DFT results

- monoclinic PdAgF4 (space group No. 14): r²SCAN hole effective mass along a direction 14° from [101] 2.0 m_0, b-axis hole mass mh,b 4.7 m_0, hole effective mass along a direction 12° from [10−1] 7.9 m_0
- rhombohedral PdMn3S6 (space group No. 148): r²SCAN largest sphere-integrated spin magnetic moment 3.56 μB
- monoclinic NbTiS4 (space group No. 10): r2SCAN+rVV10 (remark: metallic, and in good metals electrons carry most of the heat) K/G 1.85, longitudinal wave velocity 4.51 km s⁻¹, vt 2.53 km s⁻¹, average acoustic velocity 2.81 km s⁻¹, Debye temp. 309 K, minimum phonon thermal conductivity 0.73 W/m-K
- trigonal Zn3La3Ge2SbO14 (space group No. 150): r2SCAN shifted to the HSE06 gap RI (long-wavelength limit) 1.87, high-frequency dielectric constant 3.51, refractive index n (λ = 589 nm) 1.90, birefringence in the long-wavelength limit 0.014, birefringence at 589 nm 0.014, Abbe no. 44
- cubic BiAu4Sb (space group No. 216): r²SCAN calculated band gap Eg 0.00 eV
- orthorhombic InAu2AgMg2Y3 (space group No. 38): r²SCAN average Bader charge of Y 1.67 e, average Bader charge of Mg 1.37 e, average Bader charge of Ag -2.24 e, average Bader charge of Au -2.49 e, average Bader charge of In -0.54 e
- tetragonal Zn5Sr2Si3 (space group No. 99): r²SCAN average interband contribution to Im(ε) in the 800–2500 nm range 16
- ZrNb3B4 (space group Pmm2): r²SCAN bulk modulus B 244 GPa
- hexagonal Zn5La (space group No. 191): r²SCAN (remark: metallic, and in good metals electrons carry most of the heat) electronic heat conductivity λe at 300 K by the Wiedemann–Franz–Lorenz law 24 W/m-K, K/G 2.03, longitudinal wave velocity 4.32 km s⁻¹, vt 2.36 km s⁻¹, average acoustic velocity 2.63 km s⁻¹, Debye temp. 299 K, minimum phonon thermal conductivity 0.74 W/m-K
- Y6GaAl2 (space group Immm): r²SCAN reflectivity at 450 nm 48 %, reflectivity at 550 nm 54 %, reflectivity at 633 nm 55 %, reflectivity at 650 nm 55 %
- triclinic Rh4Li8O11 (space group No. 1): r²SCAN resistivity–mean free path product along the worst axis 280 ×10⁻¹⁶ Ω m², spin polarization of the current -100 %
- hexagonal CuHf4C3 (space group No. 194): r²SCAN imaginary part of the interband dielectric function at 0.5 eV 42, imaginary part of the interband dielectric function at 0.75 eV 35, imaginary part of the interband dielectric function at 1 eV 25, imaginary part of the interband dielectric function at 1.25 eV 31, imaginary part of the interband dielectric function at 1.5 eV 27, imaginary part of the interband dielectric function at 2 eV 16
- monoclinic TiLa4O4Se4 (space group No. 12): r²SCAN n-type DOS effective mass 2.9 m_0, effective density of states in the conduction band at 300 K 1.2e+20 per cm³, gap to the next-higher conduction band 1.11 eV, hole mass 1.5 m_0, valence-band density-of-states effective mass 4.1 m_0, VB effective density of states at 300 K 2.1e+20 per cm³
- tetragonal AlZn3Pt4Y2 (space group No. 115): r²SCAN unscreened free-carrier plasma energy ħω_p 4.93 eV, lowest unscreened intraband plasma energy over electric-field directions 4.43 eV, lowest-energy plasmon 13.46 eV, Q_LSP (−ε′/ε″) at 633 nm 0.66, opaque-surface solar absorptance α_sol 35 %, VLT (10 nm film) 34 %
- Mg2Zn2Ga7 (space group C2/m): r²SCAN occupation n_3d per Zn atom 10, zinc 3d band centre (filled states only, Fermi level at zero) -7.87 eV, occupation n_4s per Ga atom 1.2, gallium 4s band centre (filled states only, Fermi level at zero) -5.98 eV, occupation n_4p per Ga atom 2.3, gallium 4p band centre (filled states only, Fermi level at zero) -3.76 eV
- tetragonal ZnNi4La2Sb3 (space group No. 115): r²SCAN reflectivity at 450 nm 39 %, reflectivity at 550 nm 46 %, reflectivity at 633 nm 44 %, reflectivity at 650 nm 44 %